r2SCAN+U gives Sr3Co2RhO9 (C2) an energy above the convex hull of 20 meV atom⁻¹ and a theoretical density of 5.81 g/cm3.
r2SCAN+rVV10 gives Br₉Cd₂Rb₃Sr (P3̄m1, #164) a mean Rb Bader volume of 33.0 Å³, a mean Sr Bader volume of 18.3 Å³, a mean Cd Bader volume of 16.3 Å³ and a mean Br Bader volume of 41.6 Å³.
r2SCAN+U+rVV10 gives Mn₅NiO₁₂ (C2/m, #12) a ⟨q_Bader⟩(Ni) of 1.54 e, a ⟨q_Bader⟩(Mn) of 1.99 e and a ⟨q_Bader⟩(O) of -0.96 e.
DFT-r2SCAN gives Y4CuAg2Al (R-3m) a Fermi-level density of states of 0.68 per eV per atom.
DFT-r2SCAN gives GaMg₃Sr₄ (P4/mmm, #123) a modulus of elasticity in shear of 15.4 GPa, a Young's modulus E of 37.8 GPa, a Poisson's ratio ν of 0.23, a theoretical density of 2.95 g/cm3, a K of 23.3 GPa and a Ranganathan–Ostoja-Starzewski anisotropy index of 1.5.
DFT-r2SCAN gives CaGaPt₂Si (P4/nmm, #129) a volume of 18.0 Å³/atom.
DFT-r2SCAN predicts that Sb₅WZr₁₀ (I422, #97) has an interband ε2 at 3 eV of 12 and an interband ε2 at 5 eV of 11.
DFT-r2SCAN gives Fe₃GeV₂ (P6₃/mmc, #194) a Vzz(V) of -0.48 ×10²¹ V/m², an EFG asymmetry parameter η at the V site of 0.00, an unsigned quadrupole coupling constant (QCC) of V of 0.606 MHz, a highest V NQR frequency of 0.130 MHz, a Vzz(Fe) of -7.61 ×10²¹ V/m² and an EFG asymmetry parameter η at the Fe site of 0.10.